First-principles data

According to r2SCAN-D4/SMD//B3LYP-D4, acid hydrolysis of the Si–O bond in the SiGe cluster model Si(GeH3)3-OH by aqueous H3O⁺ (3 further explicit waters, etchant at 1 mol/L, associative path) (remark: this method missed its lab check; in ωB97M-V/SMD it lies below a neighboring minimum, so is no barrier from that side; probably too high, as the hydronium must stay beside the bond) has a Gibbs free energy of the first transition state (Si-O bond formation and H transfer) relative to the separated reactants at 25 °C of 65.6 kJ mol⁻¹ and a free-energy change from the separated reactants to the second transition state (Si–O bond scission accompanied by hydrogen transfer) at 25 °C of 66.9 kJ mol⁻¹.
According to LC-ωPBE-D3(BJ)/SMD//B3LYP-D4, the aqueous cleavage of the Si-O bond of Si(OSi(OH)3)2F-OSi(OH)3 (a cluster model of SiO2) by OH⁻ (3 further explicit waters, etchant at 1 mol/L, associative path) (remark: this method missed its lab check; no saddle was found, so a constrained structure stands in for it) has a ΔG‡(TS1) vs. separated reactants (Si–O formation, 25 °C) of 9.6 kJ mol⁻¹.
According to ωB97M-V/SMD//B3LYP-D4, Si–Si bond oxidation in Si(SiH3)F2-SiH3 (Si cluster model) by aqueous HO2⁻ (2 further explicit waters, etchant at 1 mol/L, multistep oxidation) (remark: this method missed its lab check; in ωB97M-V/SMD it lies below a neighboring minimum, so is no barrier from that side) has a ΔG‡(TS1) vs. separated reactants (Si–O formation, 25 °C) of 20.8 kJ mol⁻¹.
At the PBE0-D3(BJ)/SMD//B3LYP-D4 level, the aqueous oxidation of the Si-Si bond of SiF3-Si(GeH3)3 (a cluster model of SiGe) by HO2⁻ (3 further explicit waters, etchant at 1 mol/L, multistep oxidation) (remark: this method missed its lab check; no saddle was found, so a constrained structure stands in for it) shows a ΔG‡(TS1) vs. separated reactants (Si–O formation, 25 °C) of 31.9 kJ mol⁻¹.